Computed values

post-reaction complex of the ligand exchange WH2Br3 + AlH3 → WH3Br2 + AlH2Br in the gas phase, multiplicity: doublet by ωB97X-D3(BJ) -> Mayer bond order of the additional Br–Al bond between the two reactants 0.93, sum of Hirshfeld charges on the atoms of the first reactant -0.13 e, net unpaired spin population on the atoms from the first reactant 0.96